Formula; Space group; System; Method; Remark; Result; experiment
CsLiBe2I4Br2; P1; -; r2SCAN+rVV10; -; E_f -1.17 eV atom⁻¹; -
GeSe₄Sn; P4₁22, No. 91; temperature: 300; Boltzmann equation in PET-MAD, on a structure that the potential relaxed and DFT didn't; -; "MLIP-BTE ⟨κ_lat⟩ at 300 K 2.13 W/mK; highest principal lattice thermal conductivity at 300 K from the Peierls–Boltzmann equation with a machine-learned force field 2.25 W/mK; lowest principal lattice thermal conductivity (LTC) at 300 K from a phonon BTE calculation with a machine learning potential (MLP) 2.07 W/mK; lattice thermal conductivity anisotropy ratio κ_max/κ_min at 300 K (BTE, machine-learned potential) 1.09; mean lattice contribution to the thermal conductivity at 300 K with all elements monoisotopic (Boltzmann equation, machine-learnt potential) 2.15 W/mK; mean frequency-normalised phonon linewidth at 300 K from MLIP-based Boltzmann transport 3.10 %"; -
CaMgB₄ (calcium magnesium boride); P6/mmm, No. 191; spin-orbit: if heavy; r2SCAN with the coupling to phonons; -; r2SCAN electronic specific heat coefficient γ, including any spin-orbit correction 7.21 mJ/(mol K²); -
Al₆Ba₃O₁₆Si₂; P1, No. 1; -; DFT (r2SCAN); -; theoretical bandgap 5.01 eV; -
B₂Mg₂Si; P6̄m2, No. 187; -; DFT (r2SCAN); -; average volume per atom 12.8 A^3/atom; -
NdMoN₃ (neodymium molybdenum nitride); Pna2₁, No. 33; temperature: 300; Boltzmann equation in r2SCAN; -; "average lattice thermal conductivity at 300 K (r2SCAN) 5.23 W/mK; lowest principal lattice thermal conductivity at 300 K from the phonon Boltzmann equation with r2SCAN force constants 4.05 W/mK; anisotropy factor κ_lat(max)/κ_lat(min) at T = 300 K from the BTE with the r2SCAN meta-GGA 1.46; mean phonon Γ/ω (r2SCAN, 300 K) 1.8 %; relative coherence contribution to the lattice thermal conductivity at 300 K (BTE, r2SCAN) 7.58 %"; -
YCuSi₂ (yttrium copper silicide); Cmcm, No. 63; -; r2SCAN+rVV10; -; average volume per atom 16.7 A^3/atom; -
B3 beryllium monosulfide; -; -; r2SCAN+rVV10; -; E_f -1.24 eV atom⁻¹; formation enthalpy -56 kcal/mol (zincblende, 298.15 K, solution calorimetry)
Hg₃S₂Se; P4₂/mnm, No. 136; (100) face; r2SCAN+rVV10; perhaps lowered by a distortion; surface energy 0.19 J m-2; -
intermetallic Mg₅Hg₂Ga; I4/mcm, No. 140; -; DFT (r2SCAN); -; "middle principal plasma frequency normalised by the highest 0.81; total solar absorptance of a smooth, flat surface 17 %; visible light transmission (VLT) at 10 nm film thickness 18 %; −ε_1/ε_2 at 532 nm 1.80; reflectivity R(λ = 532 nm) 82 %; polarization contrast in reflectance at 532 nm 5 points"; -
BiCaMg₄Sb₃Sr; P3m1, No. 156; -; DFT (r2SCAN); -; theoretical bandgap 1.25 eV; -
intermetallic CaNb₃In₂; P4/mmm, No. 123; -; DFT (r2SCAN); -; average volume per atom 21.6 A^3/atom; -
Bi₂MgSnS₅ (bismuth magnesium tin sulfide); P3m1, No. 156; -; Meep, on r2SCAN with the gap of HSE06; -; "extinction ratio of the wire grid at 365 nm 46.2 dB; WGP transmittance at 365 nm 55 %"; -
Mg₃Ga₂P₄ (magnesium gallium phosphide); I4̄2m, No. 121; -; DFT (r2SCAN); -; E_f -0.48 eV atom⁻¹; -
ZnRuO₄ (zinc ruthenium oxide); P2/c, No. 13; -; DFT (r2SCAN); -; K_0 162 GPa; -
SnBi3; Im-3m; -; r2SCAN+rVV10, from the Fermi surface; -; average plasma frequency 8.22 eV; -
NiTaVO₆ (nickel tantalum vanadium oxide); C2/m, No. 12; (100) face; DFT (r2SCAN); -; VBM depth below vacuum 8.00 eV; -
rock-salt tin monoarsenide; Fm3̄m, No. 225; -; DFT (r2SCAN); -; K_0 72 GPa; -
As₃Cd₃Hg₃Se₁₂SnTl; R3, No. 146; temperature: 200; Boltzmann equation in r2SCAN+rVV10; -; "directionally averaged lattice thermal conductivity κ_L at 200 K from the r2SCAN phonon BTE 0.29 W/mK; lowest principal lattice thermal conductivity at 200 K from the phonon Boltzmann equation with r2SCAN force constants 0.24 W/mK; anisotropy factor κ_lat(max)/κ_lat(min) at T = 200 K from the BTE with the r2SCAN meta-GGA 1.66; ⟨Γ/ω⟩ (phonon BTE, r2SCAN, 200 K) 3.19 %; relative coherence contribution to the lattice thermal conductivity at 200 K (BTE, r2SCAN) 36.50 %"; -
Cu₄Se₃ (copper selenide); R3̄m, No. 166; -; optB86b-vdW; -; average volume per atom 18.7 A^3/atom; -
BSc₂SeSi; P6₃/mmc, No. 194; (101̄2) face; DFT (r2SCAN); -; WF 3.51 eV; -
CdSnIrO6; P312; temperature: 300; Boltzmann equation in r2SCAN; -; "⟨Γ/ω⟩ (phonon BTE, r2SCAN, 300 K) 1.47 %; relative coherence contribution to the lattice thermal conductivity at 300 K (BTE, r2SCAN) 2.57 %"; -
Bi₂SnS₄ (bismuth tin sulfide); Pnma, No. 62; -; Meep, on r2SCAN with the gap of HSE06; -; "extinction ratio of the wire grid at 365 nm 48.1 dB; WGP transmittance at 365 nm 56 %"; -
aluminium molybdate (Al₂Mo₃O₁₂); Ia3̄d, No. 230; -; hybrid DFT (HSE06); -; theoretical bandgap 5.18 eV; -